Within DFT (LDA), Zr2VAl3 (R-3m) (+1.2% uniaxial strain along [0001]) is found to have a magnetic moment of 0.00 μB/atom.

Sc3HgGa2 intermetallic (P4/mmm) was studied in PET-OMAD-S (machine-learned potential), where its bulk modulus equals 81 GPa.